Computed values

formula	theory	remark	ΔE_rxn (species adsorbed separately) [eV]
dissociation of adsorbed CH2CF2 into adsorbed CHCF2 and H on Ir(100)	optB88-vdW//rev-vdW-DF2	not checked against measurements	-0.12